{"formula": "AlMe2Cl adsorbed on hydroxylated α-Al2O3(1-102), with 4.1 terminal OH and 4.1 bridging OH per nm²", "case": "adsorbed without dissociation, 0.82/nm²", "xc": "rev-vdW-DF2//r2SCAN+rVV10", "remark": "not checked against measurements; counts from the monomer, though the vapour can be largely dimers", "E_ad (negative values indicate attraction to the surface) [eV]": -2.08}
{"formula": "surface-bound CH₃CH₂CH₃ on silicon-terminated Mo₃Si(110)", "xc": "RPBE//rev-vdW-DF2", "remark": "the same calculation in rev-vdW-DF2 missed its lab check", "adsorption energy, with more negative values meaning stronger binding [eV]": 0.20, "formation energy w.r.t. CH₄(g) + H₂(g) [eV]": 1.81}
{"formula": "EtOH adsorbed on fluorinated β-Ga2O3(010), with 2.9 terminal F and 8.7 bridging F per nm²", "case": "adsorbed without dissociation, 0.73/nm²", "xc": "r2SCAN+rVV10", "remark": "not checked against measurements; the surface is metastable, as it has a lower form", "E_ad (negative values indicate attraction to the surface) [eV]": -1.95}
{"formula": "CH₂CHCHCH₂ adsorbed on C54-TiSi₂(111) with Si termination", "xc": "rev-vdW-DF2", "remark": "this method missed its lab check", "adsorption energy, with more negative values meaning stronger binding [eV]": -1.22, "formation energy w.r.t. CH₄(g) + H₂(g) [eV]": 3.55}
{"formula": "P(OEt)3 adsorbed on α-cristobalite SiO2(101) with 4.9 single silanols per nm²", "case": "adsorbed without dissociation, 0.61/nm²", "xc": "RPBE-D3//r2SCAN+rVV10", "remark": "the same calculation in r2SCAN+rVV10 missed its lab check", "E_ad (negative values indicate attraction to the surface) [eV]": -0.90}
{"formula": "ZrCl₄ + chlorinated monoclinic HfO₂(1̄11) system with 2.3 terminal and 6.9 bridging Cl per nm²", "case": "adsorbed without dissociation, 0.76/nm²", "xc": "HSE06-D3//r2SCAN+rVV10", "remark": "not checked against measurements", "E_ad (negative values indicate attraction to the surface) [eV]": -0.80}
{"formula": "N₂O on a Si(100)-(2×1) slab whose dimer atoms each carry one H", "case": "adsorbed without dissociation, 0.85/nm²", "xc": "ωB97M-V//r2SCAN+rVV10", "remark": "not checked against measurements; at best metastable, as a reacted form is lower in r2SCAN+rVV10", "E_ad (negative values indicate attraction to the surface) [eV]": -0.22}
{"formula": "SiCl₄ on Pt(111) precovered with 0.25 ML O in fcc sites, (2×2) cell", "case": "adsorbed without dissociation, 0.94/nm²", "xc": "r2SCAN+rVV10", "remark": "not checked against measurements; partly dissociated, with a bond stretched by over 18%; at best metastable, as a reacted form is lower in r2SCAN+rVV10; a bond of the surface opens", "E_ad (negative values indicate attraction to the surface) [eV]": -0.70}
{"formula": "GaEt3 adsorbed on hydroxylated wurtzite ZnO(0001), with 5.6 bridging OH per nm²", "case": "adsorbed without dissociation, 0.92/nm²", "xc": "r2SCAN+rVV10", "remark": "not checked against measurements; the slab has an unscreened polarization field; at best metastable, as a reacted form is lower in r2SCAN+rVV10; a bond of the surface opens", "E_ad (negative values indicate attraction to the surface) [eV]": -1.90}
{"formula": "PCl3 adsorbed on bare Ru(0001)", "case": "coverage 0.99 per nm², intact", "xc": "rev-vdW-DF2", "remark": "the same calculation in r2SCAN+rVV10 missed its lab check; at best metastable, as a reacted form is lower in r2SCAN+rVV10", "E_ad (negative values indicate attraction to the surface) [eV]": -2.26}
{"formula": "tBuCOOH adsorbed on hydroxylated monoclinic ZrO2(-111), with 4.5 bridging OH per nm²", "case": "coverage 0.75 per nm², intact", "xc": "r2SCAN+rVV10", "remark": "not checked against measurements; at best metastable, as a reacted form is lower in r2SCAN+rVV10", "E_ad (negative values indicate attraction to the surface) [eV]": -1.49}
{"formula": "atomic Br adsorbed on bare Ir(111)", "case": "coverage 0.98 per nm²", "xc": "rev-vdW-DF2", "remark": "the same calculation in r2SCAN+rVV10 missed its lab check", "E_ad (negative values indicate attraction to the surface) [eV]": -3.00, "adsorption energy E_ads, with ½ E(Br₂) as the adsorbate reference [eV]": -1.76}
{"formula": "NO adsorbed on hydroxylated bixbyite Y2O3(111), with 3.1 bridging OH per nm²", "case": "coverage 0.52 per nm², intact", "xc": "r2SCAN+rVV10", "remark": "not checked against measurements", "E_ad (negative values indicate attraction to the surface) [eV]": -0.63}
{"formula": "adsorbed CH₂CHI on Cu(111)", "xc": "r2SCAN+rVV10//rev-vdW-DF2", "remark": "the same calculation in rev-vdW-DF2 missed its lab check", "adsorption energy, with more negative values meaning stronger binding [eV]": -0.79, "formation energy relative to CH₄(g), HI(g) and H₂(g) [eV]": 2.41}
{"formula": "adsorbed CHCNH₂ on Co(0001)", "xc": "RPBE//rev-vdW-DF2", "remark": "the same calculation in rev-vdW-DF2 missed its lab check", "adsorption energy, with more negative values meaning stronger binding [eV]": -2.11, "formation energy relative to CH₄(g), NH₃(g) and H₂(g) [eV]": 3.15}
{"formula": "NH₃/r-TiO₂(110) (clean)", "case": "adsorbed without dissociation, 0.87/nm²", "xc": "RPA@PBEsol//r2SCAN+rVV10", "remark": "depends on the slab's thickness", "E_ad (negative values indicate attraction to the surface) [eV]": -1.30}
{"formula": "SiMe3(NMe2) adsorbed on bare GaAs(110)", "case": "adsorbed without dissociation, 0.74/nm²", "xc": "r2SCAN+rVV10", "remark": "this method missed its lab check", "E_ad (negative values indicate attraction to the surface) [eV]": -1.06}
{"formula": "SiMe3Cl adsorbed on TiN(111), with a full layer of O in the places of the next N, and H on one O in three", "case": "adsorbed without dissociation, 1.08/nm²", "xc": "vdW-DF2", "remark": "not checked against measurements; an idealized termination", "E_ad (negative values indicate attraction to the surface) [eV]": -0.57}
{"formula": "MoOCl₄ on 2×1-reconstructed Si₀.₅Ge₀.₅(100) with both atoms of each dimer capped by one H", "case": "adsorbed without dissociation, 0.82/nm²", "xc": "r2SCAN+rVV10", "remark": "not checked against measurements; the gap nearly closes, so it's sensitive to the cell and method; one random arrangement of the alloy", "E_ad (negative values indicate attraction to the surface) [eV]": -0.88}
{"formula": "NO adsorbed on the Co/Si-terminated CoSi(100) surface", "xc": "optB88-vdW//rev-vdW-DF2", "remark": "the same calculation in rev-vdW-DF2 missed its lab check", "adsorption energy, with more negative values meaning stronger binding [eV]": -2.47, "formation energy relative to NH₃(g), H₂O(g) and H₂(g) [eV]": 1.63}
{"formula": "otherwise bare AlN(101̄0) slab with adsorbed ClSiMe3", "case": "adsorbed without dissociation, 1.08/nm²", "xc": "ωB97M-V//r2SCAN+rVV10", "remark": "not checked against measurements; at best metastable, as a reacted form is lower in r2SCAN+rVV10", "E_ad (negative values indicate attraction to the surface) [eV]": -1.12}
{"formula": "ZrCl3 adsorbed on Si-terminated ZrSi2(021) (axes c < a < b)", "xc": "optB88-vdW//rev-vdW-DF2", "remark": "the same calculation in rev-vdW-DF2 missed its lab check", "adsorption energy, with more negative values meaning stronger binding [eV]": -3.39, "reaction energy of formation from solid zirconium, gaseous HCl and gaseous H₂ [eV]": -6.33}
{"formula": "BMe3 adsorbed on bare Ge(100), with buckled dimers (p(2×2))", "case": "coverage 0.78 per nm², intact", "xc": "r2SCAN+rVV10", "remark": "this method missed its lab check", "E_ad (negative values indicate attraction to the surface) [eV]": -0.48}
{"formula": "2,2,6,6-tetramethyl-3,5-heptanedione (enol) adsorbed on β-Si3N4(0001) with 6.0 NH2 and 6.0 NH per nm²", "case": "adsorbed without dissociation, 0.67/nm²", "xc": "RPBE-D3//r2SCAN+rVV10", "remark": "not checked against measurements", "E_ad (negative values indicate attraction to the surface) [eV]": -0.75}
{"formula": "Mo(PF₃)₆ bound to the silicon-terminated (101̄1) face of hexagonal-phase MoSi₂", "xc": "rev-vdW-DF2", "remark": "this method missed its lab check", "adsorption energy, with more negative values meaning stronger binding [eV]": -0.50, "ΔE_form (ref. Mo(s), HF(g), PH₃(g), H₂(g)) [eV]": -11.96}
{"formula": "atomic Br adsorbate on the NbSi₂(101̄2) surface with Si termination", "xc": "rev-vdW-DF2", "remark": "this method missed its lab check", "adsorption energy, with more negative values meaning stronger binding [eV]": -3.26, "formation energy w.r.t. HBr(g) + H₂(g) [eV]": -1.58}
{"formula": "Hf(OtBu)4 adsorbed on bare Cu2O(111)", "case": "adsorbed without dissociation, 0.81/nm²", "xc": "rev-vdW-DF2//r2SCAN+rVV10", "remark": "not checked against measurements", "E_ad (negative values indicate attraction to the surface) [eV]": -2.72}
{"formula": "Ru(EtCp)2 adsorbed on 4H-SiC(0001), with one H on each top Si atom", "case": "adsorbed without dissociation, 1.02/nm²", "xc": "r2SCAN+rVV10", "remark": "not checked against measurements", "E_ad (negative values indicate attraction to the surface) [eV]": -0.59}
{"formula": "Ru(EtCp)2 adsorbed on hydroxylated rutile SnO2(110), with 4.7 terminal OH and 4.7 bridging OH per nm²", "case": "adsorbed without dissociation, 0.78/nm²", "xc": "rev-vdW-DF2//r2SCAN+rVV10", "remark": "not checked against measurements; the gap nearly closes, so it's sensitive to the cell and method; depends on the slab's thickness", "E_ad (negative values indicate attraction to the surface) [eV]": -0.75}
{"formula": "MoCp(CO)2(NO) adsorbed on Mo(110) precovered with 11.4 O per nm²", "case": "surface cell area 1.75 nm²", "xc": "rev-vdW-DF2", "remark": "this method missed its lab check on clean surfaces; the layer rearranges into a higher form than its reference, and a lower one may exist; the layer has a lower arrangement that the search missed", "adsorption energy, with more negative values meaning stronger binding [eV]": -3.02}
{"formula": "SiO adsorbed on RhSi(011) (MnP type, b < a < c setting) with Si termination", "xc": "optB88-vdW//rev-vdW-DF2", "remark": "the same calculation in rev-vdW-DF2 missed its lab check", "adsorption energy, with more negative values meaning stronger binding [eV]": -2.93, "formation energy relative to H₂O(g), SiH₄(g) and H₂(g) [eV]": -1.70}
{"formula": "NH3 adsorbed on Rh(111) precovered with 1.9 acac per nm²", "case": "1.57 nm² cell, acac: acetylacetonate", "xc": "optB88-vdW//rev-vdW-DF2", "remark": "the same calculation in rev-vdW-DF2 missed its lab check on clean surfaces", "adsorption energy, with more negative values meaning stronger binding [eV]": -1.29}